First-principles data

Task: estimate the HSE result for Mg on Zn's site next to a vacancy of Zn in wurtzite ZnO in P63mc (charge +1, spin 3/2, about Cs symmetry, nucleus: Mg with 4 O at 1.92 to 1.98 Å, part of the defect, 4.74 Å from the atom with the most spin) (remark: the isotropic part lacks core polarization).
Answer: ²⁵Mg isotropic hyperfine coupling constant 0.26 MHz and axial component b of the ²⁵Mg hyperfine tensor (A_∥ = A_iso + 2b) -0.04 MHz

Q: What does PBEsol on HSE06 geometries give for a H interstitial defect adjacent to a Mg-on-Al substitution (H_i–Mg_Al) in alpha-Al2O3 in R-3c (charge +2, spin 1, about C1 symmetry, nucleus: Mg with 6 O at 1.89 to 2.18 Å, part of the defect, 3.32 Å from the atom with the most spin) (remark: the isotropic part lacks core polarization)?
A: The ²⁵Mg isotropic hyperfine coupling constant is -0.10 MHz and the axial component b of the ²⁵Mg hyperfine tensor (A_∥ = A_iso + 2b) is -0.07 MHz.

Q: What does r2SCAN on HSE06 geometries give for a Mg vacancy defect (VMg) in Mg1 O1 in Fm-3m (charge -1, spin 1/2, about C4v symmetry, nucleus: Mg with 6 O at 2.02 to 2.15 Å, 2.15 Å from the atom with the most spin, mean of 4 alike) (remark: HSE06, which gave the structure, may spread the hole too far; the isotropic part lacks core polarization)?
A: The ²⁵Mg isotropic hyperfine coupling constant is 1.96 MHz and the axial component b of the ²⁵Mg hyperfine tensor (A_∥ = A_iso + 2b) is -0.13 MHz.

Q: What does r2SCAN on HSE06 geometries give for a Mg-on-Ti substitution (MgTi) in rutile TiO2 in P4_2/mnm (charge -1, spin 1/2, about Cs symmetry, nucleus: Mg with 6 O at 2.03 to 2.08 Å, part of the defect, 2.08 Å from the atom with the most spin) (remark: this charge is never the stable one; the isotropic part lacks core polarization)?
A: The ²⁵Mg isotropic hyperfine coupling constant is 2.17 MHz and the axial component b of the ²⁵Mg hyperfine tensor (A_∥ = A_iso + 2b) is -0.22 MHz.

Task: estimate the DD-PBE0 on HSE06 geometries result for a Mg-on-Si substitution adjacent to a C-on-Si substitution (MgSi–CSi) in α-quartz SiO2 in P3_221 (charge -1, spin 1/2, about C1 symmetry, nucleus: Mg with 4 O at 1.87 to 2.00 Å, part of the defect, 3.67 Å from the atom with the most spin) (remark: the isotropic part lacks core polarization).
Answer: ²⁵Mg isotropic hyperfine coupling constant 0.05 MHz and axial component b of the ²⁵Mg hyperfine tensor (A_∥ = A_iso + 2b) -0.10 MHz

Task: estimate the PBEsol on HSE06 geometries result for Mg on Si's site in diamond cubic Si in Fd-3m (charge +1, spin 3/2, about Td symmetry, nucleus: Mg with 4 Si at 2.59 to 2.62 Å, part of the defect and with the most spin) (remark: a mean over unlike nuclei or directions; the isotropic part lacks core polarization).
Answer: ²⁵Mg isotropic hyperfine coupling constant 0.09 MHz and axial component b of the ²⁵Mg hyperfine tensor (A_∥ = A_iso + 2b) 0.00 MHz

Task: estimate the HSE result for an In vacancy defect adjacent to a Mg-on-In substitution (VIn–MgIn) in bixbyite In2O3 in Ia-3 (charge 0, spin 1, on the In site with 6 O at a mean 2.18 Å and the In site with 6 O at a mean 2.19 Å, about C1 symmetry, nucleus: Mg with 5 O at 2.00 to 2.16 Å, part of the defect, 2.84 Å from the atom with the most spin) (remark: the isotropic part lacks core polarization).
Answer: ²⁵Mg isotropic hyperfine coupling constant 0.16 MHz and axial component b of the ²⁵Mg hyperfine tensor (A_∥ = A_iso + 2b) -0.15 MHz

Q: What does DD-PBE0 on HSE06 geometries give for a Mg-on-Hf substitution (MgHf) in monoclinic HfO2 in P2_1/c (charge -1, spin 1/2, about C1 symmetry, nucleus: Mg with 6 O at 2.02 to 2.25 Å, part of the defect, 2.17 Å from the atom with the most spin) (remark: this charge is never the stable one; the isotropic part lacks core polarization)?
A: The ²⁵Mg isotropic hyperfine coupling constant is 1.95 MHz and the axial component b of the ²⁵Mg hyperfine tensor (A_∥ = A_iso + 2b) is -0.25 MHz.